Computed values

With perturbation theory for the Raman spectrum (r²SCAN, on optB86b-vdW's modes), we obtain for scheelite-type RbReO4 a differential Raman cross-section per unit volume of the most intense peak above 50 cm⁻¹ of 147.9 10⁻⁹ per cm and steradian, a combined scattering efficiency of all Raman peaks above 50 cm⁻¹ (longitudinal optical phonons omitted) of 416.5 10⁻⁹ per cm and steradian and an integrated intensity of the strongest Raman peak relative to the total above 50 cm⁻¹ (LO modes excluded) of 36 %.
With perturbation theory for the Raman spectrum (r²SCAN, on rev-vdW-DF2's modes), we obtain for SiS2 (P3121) a differential Raman cross-section per unit volume of the most intense peak above 50 cm⁻¹ of 1846.5 10⁻⁹ per cm and steradian, a combined scattering efficiency of all Raman peaks above 50 cm⁻¹ (longitudinal optical phonons omitted) of 3241.1 10⁻⁹ per cm and steradian and an integrated intensity of the strongest Raman peak relative to the total above 50 cm⁻¹ (LO modes excluded) of 57 %.
With r²SCAN+U, we obtain for corundum-type Co2O3 a differential Raman cross-section per unit volume of the most intense peak above 50 cm⁻¹ of 3238.6 10⁻⁹ per cm and steradian, a combined scattering efficiency of all Raman peaks above 50 cm⁻¹ (longitudinal optical phonons omitted) of 10431.8 10⁻⁹ per cm and steradian, a fraction of the total integrated Raman intensity in the strongest peak of 31 % and a highest zone-centre vibrational wavenumber excluding the longitudinal-optical (LO) shift of 714 cm^-1.